We ran r2SCAN+rVV10 on In₂PoS₂ (space group No. 109) and found that its calculated band gap is 1.66 eV. When K₃ScPu₂S₆ (space group No. 12) is calculated with hybrid DFT (HSE06), the calculated band gap is 2.48 eV. When C₁₄H₁₀F₂O₄S₂ (space group No. 2) is calculated with hybrid DFT (HSE06), the calculated band gap is 3.22 eV. We ran hybrid DFT (HSE06) on (NO₂)RhF₆ (space group No. 10) and found that its calculated band gap is 2.06 eV.